Simulation summary

* PbF4 [I4/mmm], nanosheet, 3 layers: HSE06@PBE calculated energy gap 3.96 eV